We ran r2SCAN+U on CuPd4O5 [P42/m] and found that its E_f is -0.7 eV per atom.

When Rh3Ge2 [Pnma] is calculated with r²SCAN, the E_f is -0.4 eV per atom.

We ran r2SCAN+rVV10 on HgSiN [#164] and found that its E_f is -0.5 eV per atom.

When Fe5O6 [P-1] is calculated with r2SCAN+U, the E_f is -1.5 eV per atom.